Simulation summary

Formula & Symmetry & Functional & Remark & Harmonic mean of the directional hole effective masses [m_e] \\
\hline
TlYbF$_3$ & No. 221 & HSE & doubtful & 1.179 \\